Calculated properties

We ran rSCAN on Ru_Be in wurtzite BeO (25% Ru) and found that its calculated maximum gap around the Fermi energy is 0.728 eV and its calculated HOMO-LUMO gap is 0.100 eV. As measured, undoped BeO (P63mc) has a band gap of 10.59 eV (ground-state structure, not zinc-blende; at Γ).
When v_Al^{0} (site 4 of 5) in Al7AuSr2 (P4mm) (40-atom cell, from the pure elements) is calculated with PET-OMAD-S (machine-learned potential), the energy of formation is 1.5 eV.
We ran PBEsol on the (11-20) surface of Ca5ZnPb3 (P63/mcm) (9.4 Å film) and found that its DOS within ~0.2 eV of EF is 0.753 states/eV per atom.
When P_i^{0} in α-GeO8P2Sr (48-atom cell) is calculated with r2SCAN, the cell spin magnetic moment is 1 Bohr magnetons and the max. atomic spin moment ms is 0.172 Bohr magnetons.
We ran GAM on a (11-20) film of PdNi (about 8 Å thick, with Ru for the outermost Pd) and found that its DOS within ~0.2 eV of EF is 1.492 states/eV per atom, its spin polarization around the Fermi energy is -65.51 % and its max. atomic spin moment ms is 2.091 Bohr magnetons.
We ran r2SCAN on W_Ag in Ag (1 in 27) and found that its a is 4.101 Å, its mean distance between the dopant and its 12 nearest neighbours is 2.878 Å and its relative change in volume per atom is -0.173 %.
When a (10-10) slab of GeIn2La3 (P-3m1) (14.0 Å film) is calculated with r2SCAN, the average nearest-neighbor distance is 3.185 Å, the distance between the top and bottom atomic planes of the slab is 12.48 Å and the closest atom–atom distance is 3.087 Å.
When Au6Bi5In (R32) is calculated with r2SCAN+SOC (remark: doubtful), the formation energy referenced to the P63/mmc phases of AuBi and AuIn is 0.344 meV/atom.
When In_B in BMg3N3 (P4/mmm) (1 in 8) is calculated with DD-PBE0 (remark: doubtful), the calculated maximum gap around the Fermi energy is 1.620 eV.
When HfPd6Zn5 (Cmmm) is calculated with PET-OMat-S (machine-learned potential), the enthalpy of formation is -0.6 eV atom⁻¹.
When a (110) slab of Ru4TaTi3 (P4/mmm) (4.3 Å film) is calculated with HSE06, the E_vac − EF is 4.4 eV.
We ran PBEsol on the (110) surface of HfTa4Ir5 (P4/mmm) (6.1 Å film) and found that its DOS within ~0.2 eV of EF is 0.901 states/eV per atom.
When P_Ge (site 1 of 6) in ordered Ge0.75Si0.25 (R3m) (1 in 24) is calculated with HSE06 (remark: doubtful: it includes the strain energy of another functional's geometry), the energy of substitution is 0.8 eV.
When F substituting for O in Cs4PtO4 (I4/m) (1 in 16) is calculated with SevenNet-0 (machine-learned potential), the energy of substitution is -1.9 eV.
We ran rev-vdW-DF2 on Pt_Mg^{0} in InMgPt2 (I4/mmm) (32-atom cell) and found that its DOS within ~0.4 eV of EF is 0.286 states/eV per atom.
We ran PBEsol on Nb3Zn (Pm-3n) and found that its DOS within ~0.4 eV of EF is 1.248 states/eV per atom.
When Co substituting for Sc in ScAlO3 perovskite (Pnma) (1 in 8) is calculated with GW (G₀W₀@r2SCAN) (remark: doubtful), the calculated maximum gap around the Fermi energy is 2.777 eV.
When a (100) slab of Cu2GaHf2 (P4/mbm) (13.0 Å film) is calculated with HISS, the DOS within ~0.2 eV of EF is 0.417 states/eV per atom.
We ran HSE06 on a (010) slab of Ag2Cr2S6Sb (C2/m) (16.1 Å film) and found that its average nearest-neighbor distance is 2.366 Å, its distance between the top and bottom atomic planes of the slab is 14.78 Å and its closest atom–atom distance is 2.246 Å.
We ran HSE06 on the (110) surface of Mg3VRh4 (P4/mmm) (6.5 Å film) (remark: doubtful) and found that its magnetic moment is 0.3 Bohr magnetons per atom.
When a (101) slab of AgAl3 (P4/nmm) (11.3 Å film) is calculated with HSE06 (remark: doubtful: it includes the strain energy of another functional's geometry), the γ_surf is 0.9 J m⁻².
We ran LDA on Re_Ti in AlB2-type B2Ti (P6/mmm) (1 in 8) and found that its DOS within ~0.4 eV of EF is 0.253 states/eV per atom.
We ran GW (G₀W₀@HSE06) on AgAlS4Zn2 (I-42m) and found that its calculated bandgap energy is 3.6 eV.
When InPt8 (I4/mmm) is calculated with PBEsol (remark: without LO-TO splitting), the highest-frequency Γ mode without LO–TO splitting is 185 cm-1.
We ran r2SCAN+SOC on Hf_Zr^{0} in ordered Hf0.25Zr0.5Ti0.25Si2 (Amm2) (36-atom cell) and found that its DOS within ~0.4 eV of EF is 0.255 states/eV per atom.
We ran HSE06 on Sc_W in a sheet of Se2W (14.3% Sc) and found that its calculated HOMO-LUMO gap is 0.000 eV.
We ran r2SCAN on BeZn3S4 (I-42m) and found that its harmonic mean of the directional hole effective masses is 0.449 m_0.
When Al2Ca3Si2 (Immm) is calculated with r2SCAN, the DOS within ~0.2 eV of EF is 0.252 states/eV per atom.
When Ge_P in As4Ca3P2Sr3 (P-62m) (1 in 6) is calculated with r2SCAN+D3(BJ)-ATM (remark: doubtful), the cell spin magnetic moment is 0.500 Bohr magnetons and the max. atomic spin moment ms is 0.101 Bohr magnetons.
When v_Pd^{0} (site 5 of 5) in AlHfPd14 (P4/mmm) (32-atom cell, from the pure elements) is calculated with PBEsol, the energy of formation is 1.6 eV.
We ran r2SCAN on antiperovskite Co3InN and found that its magnetic moment is 0.7 Bohr magnetons per atom.
We ran HSE06+D3 on ordered Al0.5Ga1.5Te5 (P1) and found that its average nearest-neighbor distance around Ga (CN = 4) is 2.653 Å.